Compound & System & Theory & Remark & Shortest bond length between an Ta atom of the adsorbate and an Ti atom of the surface [angstrom] \\
\hline
Ta(NtBu)(NEt2)3 adsorbed on bare TiN(111), ending in Ti & intact molecule, surface coverage 0.68 nm^-2 & vdW-DF2 & at best metastable, as a reacted form is lower in r2SCAN+rVV10 & 2.98 \\